Compound & Space group & System & Theory & Remark & Result \\
\hline
Rb2Pt4SeS5 & Cm, no. 8 & - & DFT-r2SCAN & doubtful: two programs disagree under PBEsol & hole mass (harmonic mean over directions) 1.273 m_e \\
InGaMgS4 & R3m & - & DFT-PBEsol & - & hole mass (harmonic mean over directions) 1.093 m_e; shear modulus (Hill average) 15.32 GPa; Young's modulus (Hill average) 42.90 GPa; elastic constant C11 89.86 GPa; elastic constant C12 64.21 GPa \\
Pb2Ga2O5 & Immm, no. 71 & - & DFT-PBEsol & doubtful & hole mass (harmonic mean over directions) 1.840 m_e \\
Li2Ba2PBi & P-6m2, no. 187 & - & mBJ & - & hole mass (harmonic mean over directions) 0.346 m_e \\
Lu2Cu2SrPbS6 & Amm2, no. 38 & -0.75% axial strain in the [100] direction & DFT-PBEsol & - & hole mass (harmonic mean over directions) 1.138 m_e; energy relative to the unstrained cell 0.394 meV/atom; uniaxial stress, positive in tension -0.840 GPa \\
Ba3ZrTi2O9 & Amm2, no. 38 & -1% (001) biaxial strain & DFT-PBEsol & doubtful & hole mass (harmonic mean over directions) 1.239 m_e \\
RbIBr2 & R-3m, no. 166 & -1.2% axial strain in the [0001] direction & DFT-r2SCAN & doubtful & hole mass (harmonic mean over directions) 2.048 m_e \\
AsOFCl2 & P2_1/c, no. 14 & 2 GPa & r2SCAN+D3(BJ) & doubtful & hole mass (harmonic mean over directions) 4.586 m_e \\